Simulation summary

| compound | space group | method | result |
|---|---|---|---|
| PdTi2Zn | I4/mmm | PET-OMat-S (machine-learned potential) | elastic modulus C44 62.78 GPa; VRH Poisson's ratio 0.426; polycrystalline longitudinal sound velocity 4.424 km/s; speed of sound (shear waves, polycrystal) 1.586 km/s; elastic Debye temperature θD 214.4 K |
| Hf2Ti2C | P-3m1 | MACE-MPA-0 (machine-learned potential) | elastic modulus C44 33.13 GPa; VRH Poisson's ratio 0.325; polycrystalline longitudinal sound velocity 4.474 km/s; speed of sound (shear waves, polycrystal) 2.280 km/s; elastic Debye temperature θD 295.8 K |
| Ti2N2S | I4/mmm | PET-OMAD-S (machine-learned potential) | elastic modulus C44 15.57 GPa; VRH Poisson's ratio 0.388; polycrystalline longitudinal sound velocity 7.606 km/s; speed of sound (shear waves, polycrystal) 3.252 km/s; elastic Debye temperature θD 431.4 K |
| GeNi2Ru2Si | P4mm | DFT (PBEsol) | elastic modulus C44 66.14 GPa; maximum local spin moment 0.566 μ_B; Drude plasma energy ħω_p averaged over directions 3.395 eV; in-plane Drude plasma frequency 3.574 eV; ħω_p,c 3.005 eV; direction-averaged resistivity scaling figure of merit (ρ0λ) 10.62 10⁻¹⁶ Ω m² |